## Co-W-Al compound Co2WAl [#123]
r2SCAN results
logarithmic volume derivative of the magnetic moment: 3.56
bulk modulus −V(∂P/∂V): 181 GPa

## lanthanum cobalt copper silicide (LaCoCuSi2) [#119]
r2SCAN results
logarithmic volume derivative of the magnetic moment: 0.77
bulk modulus −V(∂P/∂V): 114 GPa

## GdRuC2 [Cmcm]
r2SCAN results
logarithmic volume derivative of the magnetic moment: 0.09
bulk modulus −V(∂P/∂V): 171 GPa

## cerium palladium phosphide (Ce6Pd6P17) [#217]
r2SCAN results
logarithmic volume derivative of the magnetic moment: 0.14
bulk modulus −V(∂P/∂V): 94.5 GPa